Computed values

## step MoCl₄* + Si* → MoCl₃* + SiCl* on Mo(110) with a preadsorbed Si coverage of 10.7 nm⁻², slab cell with a surface area of 1.12 nm²
RPBE//rev-vdW-DF2 results
remark: an adsorbed state may be short-lived; the saddle has no imaginary mode on a rigid slab; the surface itself rearranges; a lower minimum lies just before the saddle
activation barrier from the separately adsorbed reactants: 0.50 eV